First-principles data

With HSE, we obtain for wurtzite Ga$_{0.75}$Sc$_{0.25}$N doped with 12.5% In on the cation sites (cell and ions relaxed to zero stress, one Ga$_{30}$Sc$_{12}$In$_{6}$N$_{48}$ SQS cell, single ferroelectric domain) (remark: not checked against measurements) a piezoelectric coefficient e$_{33}$ of 1.44 C/m2, a piezoelectric coefficient e$_{31}$ of -0.50 C/m2, a piezoelectric coefficient e$_{15}$ of -0.27 C/m2 and an e31,f piezoelectric coefficient of a substrate-clamped film of -1.15 C/m2.
Calculations on polar orthorhombic (Pca21) HfO2 with Sr on 6.25% of the cation sites and compensating vacancies on 3.12% of the O sites ((001) film at -2% biaxial strain, one quasi-random Hf30Sr2O62 cell, single domain, axis 1 the long one and 3 along the polarization as counted from fluorite) with DFT-LDA (remark: not checked against measurements) yield a piezoelectric coefficient e$_{33}$ of -1.12 C/m2, a piezoelectric coefficient e$_{31}$ of -0.60 C/m2, a piezoelectric coefficient e$_{32}$ of -1.71 C/m2, a piezoelectric coefficient e$_{15}$ of 0.02 C/m2 and a piezoelectric coefficient e$_{24}$ of 0.61 C/m2.
Calculations on the polar o-phase of Hf$_{0.5}$Zr$_{0.5}$O$_{2}$ (Pca2₁) (one Hf$_{16}$Zr$_{16}$O$_{64}$ quasi-random supercell as a single-domain (101) film, equibiaxial strain of -1%, Voigt axes set with 1 on the long axis and 3 on the polarization vector counted from the fluorite structure) with r²SCAN (remark: not checked against measurements) yield a piezoelectric coefficient e$_{33}$ of -1.48 C/m2, a piezoelectric coefficient e$_{31}$ of -1.73 C/m2, a piezoelectric coefficient e$_{32}$ of -1.79 C/m2, a piezoelectric coefficient e$_{15}$ of -0.28 C/m2 and a piezoelectric coefficient e$_{24}$ of 0.67 C/m2.
Calculations on wurtzite GaN doped with 41.7% La on the cation sites (cell and ions relaxed to zero stress, one Ga$_{28}$La$_{20}$N$_{48}$ SQS cell, single ferroelectric domain) with HSE (remark: not checked against measurements) yield a piezoelectric coefficient e$_{33}$ of 1.39 C/m2, a piezoelectric coefficient e$_{31}$ of -0.76 C/m2, a piezoelectric coefficient e$_{15}$ of -0.55 C/m2 and an e31,f piezoelectric coefficient of a substrate-clamped film of -1.48 C/m2.
With DFT-LDA, we obtain for Zn-doped polar orthorhombic ZrO$_{2}$ (Pca2₁) with Zn on 3.12% of cation sites and charge-compensating vacancies on 1.56% of O sites (one Zr$_{31}$ZnO$_{63}$ quasi-random supercell as a single-domain (001) film, equibiaxial strain of -2%, Voigt axes set with 1 on the long axis and 3 on the polarization vector counted from the fluorite structure) (remark: not checked against measurements; functionals disagree widely) a piezoelectric coefficient e$_{33}$ of -1.15 C/m2.
With DFT-LDA, we obtain for Ba-doped polar orthorhombic HfO$_{2}$ (Pca2₁) with Ba on 3.12% of cation sites and charge-compensating vacancies on 1.56% of O sites (one Hf$_{31}$BaO$_{63}$ quasi-random supercell as a single-domain (111) film, equibiaxial strain of -2%, Voigt axes set with 1 on the long axis and 3 on the polarization vector counted from the fluorite structure) (remark: not checked against measurements) a piezoelectric coefficient e$_{33}$ of -2.16 C/m2, a piezoelectric coefficient e$_{31}$ of -1.10 C/m2, a piezoelectric coefficient e$_{32}$ of -1.77 C/m2, a piezoelectric coefficient e$_{15}$ of -0.09 C/m2 and a piezoelectric coefficient e$_{24}$ of 0.66 C/m2.
Calculations on wurtzite Al$_{0.75}$Sc$_{0.25}$N doped with 8.33% Y on the cation sites (film orientation (0001), 0% biaxial strain, single quasi-random Al$_{32}$Sc$_{12}$Y$_{4}$N$_{48}$ supercell, mono-domain) with r²SCAN (remark: not checked against measurements) yield a piezoelectric coefficient e$_{33}$ of 2.31 C/m2, a piezoelectric coefficient e$_{31}$ of -0.71 C/m2, a piezoelectric coefficient e$_{15}$ of -0.29 C/m2 and an e31,f piezoelectric coefficient of a substrate-clamped film of -2.00 C/m2.
With r2SCAN+rVV10, we obtain for polar orthorhombic Hf$_{0.5}$Zr$_{0.5}$O$_{2}$ (space group Pca2_1) with 6.25% of the cations replaced by Sc and 6.25% by Ta (σ = 0, Hf$_{14}$Zr$_{14}$Sc$_{2}$Ta$_{2}$O$_{64}$ SQS (one configuration), monodomain, direction 1 = longest axis, direction 3 = +P defined from the fluorite structure) (remark: not checked against measurements) a piezoelectric coefficient e$_{33}$ of -1.50 C/m2, a piezoelectric coefficient e$_{31}$ of -1.75 C/m2, a piezoelectric coefficient e$_{32}$ of -1.65 C/m2, a piezoelectric coefficient e$_{15}$ of -0.28 C/m2 and a piezoelectric coefficient e$_{24}$ of 0.68 C/m2.
Calculations on wurtzite AlN doped with 8.33% Yb on the cation sites (cell and ions relaxed to zero stress, one Al$_{44}$Yb$_{4}$N$_{48}$ SQS cell, single ferroelectric domain) with HSE (remark: not checked against measurements) yield a piezoelectric coefficient e$_{33}$ of 1.74 C/m2, a piezoelectric coefficient e$_{31}$ of -0.66 C/m2, a piezoelectric coefficient e$_{15}$ of -0.32 C/m2 and an e31,f piezoelectric coefficient of a substrate-clamped film of -1.29 C/m2.
With r2SCAN+rVV10, we obtain for Ti-alloyed polar Pca2₁ Hf$_{0.5}$Zr$_{0.5}$O$_{2}$ with Ti on 6.25% of cation sites (one Hf$_{15}$Zr$_{15}$Ti$_{2}$O$_{64}$ quasi-random supercell as a single-domain (001) film, equibiaxial strain of 0%, Voigt axes set with 1 on the long axis and 3 on the polarization vector counted from the fluorite structure) (remark: not checked against measurements) a piezoelectric coefficient e$_{33}$ of -1.81 C/m2, a piezoelectric coefficient e$_{31}$ of -2.47 C/m2, a piezoelectric coefficient e$_{32}$ of -2.08 C/m2, a piezoelectric coefficient e$_{15}$ of -0.44 C/m2 and a piezoelectric coefficient e$_{24}$ of 0.67 C/m2.
With r²SCAN, we obtain for wurtzite Ga0.75Sc0.25N with La on 8.33% of the cation sites (stress-free, one quasi-random Ga32Sc12La4N48 cell, single domain) (remark: not checked against measurements) a piezoelectric coefficient e$_{33}$ of 1.76 C/m2, a piezoelectric coefficient e$_{31}$ of -0.50 C/m2, a piezoelectric coefficient e$_{15}$ of -0.36 C/m2 and an e31,f piezoelectric coefficient of a substrate-clamped film of -1.36 C/m2.
With r2SCAN+rVV10, we obtain for polar orthorhombic (Pca21) ZrO2 with Sm on 6.25% of the cation sites and compensating vacancies on 1.56% of the O sites (stress-free, one quasi-random Zr30Sm2O63 cell, single domain, axis 1 the long one and 3 along the polarization as counted from fluorite) (remark: not checked against measurements) a piezoelectric coefficient e$_{33}$ of -1.69 C/m2, a piezoelectric coefficient e$_{31}$ of -1.44 C/m2, a piezoelectric coefficient e$_{32}$ of -1.90 C/m2, a piezoelectric coefficient e$_{15}$ of -0.21 C/m2 and a piezoelectric coefficient e$_{24}$ of 0.70 C/m2.
With HSE, we obtain for wurtzite AlN with Fe on 16.7% of the cation sites (stress-free, one quasi-random Al40Fe8N48 cell, single domain) (remark: not checked against measurements; an electronic state is unsure) a piezoelectric coefficient e$_{33}$ of 1.42 C/m2, a piezoelectric coefficient e$_{31}$ of -0.55 C/m2, a piezoelectric coefficient e$_{15}$ of -0.26 C/m2 and an e31,f piezoelectric coefficient of a substrate-clamped film of -1.02 C/m2.
With HSE, we obtain for wurtzite AlN with Mg and Hf substituting for 25% and 25% of all cations, respectively, and confined to every second (0001) plane (Al$_{24}$Mg$_{12}$Hf$_{12}$N$_{48}$ periodic cell, no epitaxial constraint, relaxed lattice, free of domain walls) (remark: not checked against measurements) a piezoelectric coefficient e$_{33}$ of 2.11 C/m2, a piezoelectric coefficient e$_{31}$ of -0.55 C/m2, a piezoelectric coefficient e$_{15}$ of -0.33 C/m2 and an e31,f piezoelectric coefficient of a substrate-clamped film of -1.86 C/m2.
With GGA-PBEsol, we obtain for polar orthorhombic HfO$_{2}$ (space group Pca2_1) with 3.12% of the cations replaced by Y and 3.12% by Ta (σ = 0, Hf$_{30}$YTaO$_{64}$ SQS (one configuration), monodomain, direction 1 = longest axis, direction 3 = +P defined from the fluorite structure) (remark: not checked against measurements) a piezoelectric coefficient e$_{33}$ of -1.35 C/m2, a piezoelectric coefficient e$_{31}$ of -1.61 C/m2, a piezoelectric coefficient e$_{32}$ of -1.41 C/m2, a piezoelectric coefficient e$_{15}$ of -0.23 C/m2 and a piezoelectric coefficient e$_{24}$ of 0.70 C/m2.
Calculations on wurtzite GaN doped with 16.7% Gd on the cation sites (film orientation (0001), -2% biaxial strain, single quasi-random Ga$_{40}$Gd$_{8}$N$_{48}$ supercell, mono-domain) with DFT-LDA (remark: not checked against measurements) yield a piezoelectric coefficient e$_{33}$ of 0.80 C/m2, a piezoelectric coefficient e$_{31}$ of -0.67 C/m2, a piezoelectric coefficient e$_{15}$ of -0.50 C/m2 and an e31,f piezoelectric coefficient of a substrate-clamped film of -0.98 C/m2.
Calculations on Y-doped polar orthorhombic Hf$_{0.5}$Zr$_{0.5}$O$_{2}$ (Pca2₁) with Y on 6.25% of cation sites and charge-compensating vacancies on 1.56% of O sites (one Hf$_{15}$Zr$_{15}$Y$_{2}$O$_{63}$ quasi-random supercell as a single-domain (001) film, equibiaxial strain of -2%, Voigt axes set with 1 on the long axis and 3 on the polarization vector counted from the fluorite structure) with GGA-PBEsol (remark: not checked against measurements) yield a piezoelectric coefficient e$_{33}$ of -0.79 C/m2, a piezoelectric coefficient e$_{31}$ of -0.51 C/m2, a piezoelectric coefficient e$_{32}$ of -1.58 C/m2, a piezoelectric coefficient e$_{15}$ of 0.02 C/m2 and a piezoelectric coefficient e$_{24}$ of 0.83 C/m2.
With DFT-LDA, we obtain for wurtzite GaN with 16.7% Ca and 16.7% Ti on the cation sublattice (film orientation (0001), -2% biaxial strain, single quasi-random Ga$_{32}$Ca$_{8}$Ti$_{8}$N$_{48}$ supercell, mono-domain) (remark: not checked against measurements) a piezoelectric coefficient e$_{33}$ of 0.84 C/m2, a piezoelectric coefficient e$_{31}$ of -0.63 C/m2, a piezoelectric coefficient e$_{15}$ of -0.42 C/m2 and an e31,f piezoelectric coefficient of a substrate-clamped film of -1.01 C/m2.
Calculations on wurtzite AlN doped with 25% Sb on the cation sites (cell and ions relaxed to zero stress, one Al$_{36}$Sb$_{12}$N$_{48}$ SQS cell, single ferroelectric domain) with r2SCAN+rVV10 (remark: not checked against measurements) yield a piezoelectric coefficient e$_{33}$ of 0.17 C/m2, a piezoelectric coefficient e$_{31}$ of 0.30 C/m2, a piezoelectric coefficient e$_{15}$ of -0.19 C/m2 and an e31,f piezoelectric coefficient of a substrate-clamped film of 0.24 C/m2.
With r2SCAN+rVV10, we obtain for Hf$_{0.5}$Zr$_{0.5}$O$_{2}$ with tungsten on 6.25% of its cation sites and charge-compensating vacancies on 3.12% of its cation sites, in the polar orthorhombic Pca2_1 phase (σ = 0, Zr$_{15}$Hf$_{14}$W$_{2}$O$_{64}$ SQS (one configuration), monodomain, direction 1 = longest axis, direction 3 = +P defined from the fluorite structure) (remark: not checked against measurements) a piezoelectric coefficient e$_{33}$ of -1.71 C/m2, a piezoelectric coefficient e$_{31}$ of -2.35 C/m2, a piezoelectric coefficient e$_{32}$ of -1.76 C/m2, a piezoelectric coefficient e$_{15}$ of -0.34 C/m2 and a piezoelectric coefficient e$_{24}$ of 0.55 C/m2.
With r²SCAN, we obtain for wurtzite ZnO with Cd on 8.33% of the cation sites (stress-free, one quasi-random Zn44Cd4O48 cell, single domain) (remark: not checked against measurements) a piezoelectric coefficient e$_{33}$ of 1.30 C/m2, a piezoelectric coefficient e$_{31}$ of -0.64 C/m2, a piezoelectric coefficient e$_{15}$ of -0.50 C/m2 and an e31,f piezoelectric coefficient of a substrate-clamped film of -1.34 C/m2.
With DFT-LDA, we obtain for Sc-doped polar orthorhombic Hf$_{0.5}$Zr$_{0.5}$O$_{2}$ (Pca2₁) with Sc on 6.25% of cation sites and charge-compensating vacancies on 1.56% of O sites (σ = 0, Hf$_{15}$Zr$_{15}$Sc$_{2}$O$_{63}$ SQS (one configuration), monodomain, direction 1 = longest axis, direction 3 = +P defined from the fluorite structure) (remark: not checked against measurements) a piezoelectric coefficient e$_{33}$ of -1.43 C/m2, a piezoelectric coefficient e$_{31}$ of -0.95 C/m2, a piezoelectric coefficient e$_{32}$ of -1.40 C/m2, a piezoelectric coefficient e$_{15}$ of -0.12 C/m2 and a piezoelectric coefficient e$_{24}$ of 0.74 C/m2.
Calculations on wurtzite AlN with 16.7% Zn and 16.7% Hf on the cation sublattice (film orientation (0001), 0% biaxial strain, single quasi-random Al$_{32}$Zn$_{8}$Hf$_{8}$N$_{48}$ supercell, mono-domain) with r²SCAN (remark: not checked against measurements) yield a piezoelectric coefficient e$_{33}$ of 2.03 C/m2, a piezoelectric coefficient e$_{31}$ of -0.63 C/m2, a piezoelectric coefficient e$_{15}$ of -0.28 C/m2 and an e31,f piezoelectric coefficient of a substrate-clamped film of -1.55 C/m2.
With r²SCAN, we obtain for wurtzite ZnO doped with 16.7% Mg on the cation sites (film orientation (0001), 0% biaxial strain, single quasi-random Zn$_{40}$Mg$_{8}$O$_{48}$ supercell, mono-domain) (remark: not checked against measurements) a piezoelectric coefficient e$_{33}$ of 1.31 C/m2, a piezoelectric coefficient e$_{31}$ of -0.63 C/m2, a piezoelectric coefficient e$_{15}$ of -0.48 C/m2 and an e31,f piezoelectric coefficient of a substrate-clamped film of -1.32 C/m2.
With r²SCAN, we obtain for wurtzite AlN doped with 16.7% La on the cation sites (film orientation (0001), +3% biaxial strain, single quasi-random Al$_{40}$La$_{8}$N$_{48}$ supercell, mono-domain) (remark: not checked against measurements) a piezoelectric coefficient e$_{33}$ of 1.63 C/m2, a piezoelectric coefficient e$_{31}$ of -0.40 C/m2, a piezoelectric coefficient e$_{15}$ of -0.34 C/m2 and an e31,f piezoelectric coefficient of a substrate-clamped film of -0.99 C/m2.
Calculations on polar orthorhombic (Pca21) HfO2 with Ta on 12.5% of the cation sites and N on 6.25% of the anion sites (stress-free, one quasi-random Hf28Ta4O60N4 cell, single domain, axis 1 the long one and 3 along the polarization as counted from fluorite) with r2SCAN+rVV10 (remark: not checked against measurements) yield a piezoelectric coefficient e$_{33}$ of -1.21 C/m2, a piezoelectric coefficient e$_{31}$ of -1.84 C/m2, a piezoelectric coefficient e$_{32}$ of -1.52 C/m2, a piezoelectric coefficient e$_{15}$ of -0.32 C/m2 and a piezoelectric coefficient e$_{24}$ of 0.69 C/m2.
With r2SCAN+rVV10, we obtain for polar orthorhombic (Pca21) HfO2 with Er on 6.25% of the cation sites and compensating vacancies on 1.56% of the O sites ((111) film at 0% biaxial strain, one quasi-random Hf30Er2O63 cell, single domain, axis 1 the long one and 3 along the polarization as counted from fluorite) (remark: not checked against measurements) a piezoelectric coefficient e$_{33}$ of -1.27 C/m2, a piezoelectric coefficient e$_{31}$ of -1.32 C/m2, a piezoelectric coefficient e$_{32}$ of -1.36 C/m2, a piezoelectric coefficient e$_{15}$ of -0.18 C/m2 and a piezoelectric coefficient e$_{24}$ of 0.62 C/m2.
With r²SCAN, we obtain for wurtzite AlN with La on 8.33% of the cation sites (stress-free, one quasi-random Al44La4N48 cell, single domain) (remark: not checked against measurements) a piezoelectric coefficient e$_{33}$ of 1.45 C/m2, a piezoelectric coefficient e$_{31}$ of -0.56 C/m2, a piezoelectric coefficient e$_{15}$ of -0.42 C/m2 and an e31,f piezoelectric coefficient of a substrate-clamped film of -1.02 C/m2.
Calculations on w-Al$_{0.75}$Sc$_{0.25}$N:(Si,C) with Si substituting 2.08% of cations and C substituting 2.08% of anions (cell and ions relaxed to zero stress, one Al$_{35}$Sc$_{12}$SiCN$_{47}$ SQS cell, single ferroelectric domain) with GGA-PBEsol (remark: not checked against measurements) yield a piezoelectric coefficient e$_{33}$ of 2.44 C/m2, a piezoelectric coefficient e$_{31}$ of -0.76 C/m2, a piezoelectric coefficient e$_{15}$ of -0.27 C/m2 and an e31,f piezoelectric coefficient of a substrate-clamped film of -2.17 C/m2.
Calculations on Ce-alloyed polar Pca2₁ HfO$_{2}$ with Ce on 9.38% of cation sites (σ = 0, Hf$_{29}$Ce$_{3}$O$_{64}$ SQS (one configuration), monodomain, direction 1 = longest axis, direction 3 = +P defined from the fluorite structure) with GGA-PBEsol (remark: not checked against measurements) yield a piezoelectric coefficient e$_{33}$ of -1.46 C/m2, a piezoelectric coefficient e$_{31}$ of -1.44 C/m2, a piezoelectric coefficient e$_{32}$ of -1.33 C/m2, a piezoelectric coefficient e$_{15}$ of -0.17 C/m2 and a piezoelectric coefficient e$_{24}$ of 0.69 C/m2.
Calculations on Hf$_{0.5}$Zr$_{0.5}$O$_{2}$ with niobium on 12.5% of its cation sites and charge-compensating vacancies on 3.12% of its cation sites, in the polar orthorhombic Pca2_1 phase (σ = 0, Zr$_{14}$Hf$_{13}$Nb$_{4}$O$_{64}$ SQS (one configuration), monodomain, direction 1 = longest axis, direction 3 = +P defined from the fluorite structure) with HSE (remark: not checked against measurements) yield a piezoelectric coefficient e$_{33}$ of -1.79 C/m2, a piezoelectric coefficient e$_{31}$ of -3.59 C/m2, a piezoelectric coefficient e$_{32}$ of -2.36 C/m2, a piezoelectric coefficient e$_{15}$ of -0.52 C/m2 and a piezoelectric coefficient e$_{24}$ of 0.40 C/m2.
With r²SCAN, we obtain for Al$_{0.75}$Sc$_{0.25}$N (wurtzite), Hf content 6.25% of cation sites, compensating cation vacancies 2.08% of cation sites (film orientation (0001), 0% biaxial strain, single quasi-random Al$_{32}$Sc$_{12}$Hf$_{3}$N$_{48}$ supercell, mono-domain) (remark: not checked against measurements) a piezoelectric coefficient e$_{33}$ of 2.67 C/m2, a piezoelectric coefficient e$_{31}$ of -0.65 C/m2, a piezoelectric coefficient e$_{15}$ of -0.20 C/m2 and an e31,f piezoelectric coefficient of a substrate-clamped film of -2.16 C/m2.